## PdTe2 (P-3m1), +1.2% biaxial strain in the (0001) plane
GGA-PBEsol results
resistivity times mean free path, ρλ (in the basal plane): 11.67 10⁻¹⁶ Ω m²
resistivity times mean free path, ρλ (along c): 14.52 10⁻¹⁶ Ω m²
energy relative to the unstrained cell: 2.580 meV/atom
mean in-plane stress, positive in tension: 1.442 GPa

## AlB2-type VB2 (P6/mmm)
AM05 results
resistivity times mean free path, ρλ (in the basal plane): 7.525 10⁻¹⁶ Ω m²
resistivity times mean free path, ρλ (along c): 6.259 10⁻¹⁶ Ω m²

## tetragonal LaC2 (I4/mmm), (001) biaxial strain, ε = +1%
GGA-PBEsol results
resistivity times mean free path, ρλ (in the basal plane): 14.46 10⁻¹⁶ Ω m²
resistivity times mean free path, ρλ (along c): 9.657 10⁻¹⁶ Ω m²
energy relative to the unstrained cell: 2.298 meV/atom
mean in-plane stress, positive in tension: 2.175 GPa

## LiPt5 (P6/mmm)
GGA-PBEsol results
resistivity times mean free path, ρλ (in the basal plane): 11.18 10⁻¹⁶ Ω m²
resistivity times mean free path, ρλ (along c): 8.971 10⁻¹⁶ Ω m²
Poisson's ratio (Hill average): 0.317
longitudinal speed of sound in a polycrystal: 4.292 km/s
transverse speed of sound in a polycrystal: 2.222 km/s
elastic Debye temperature: 286.6 K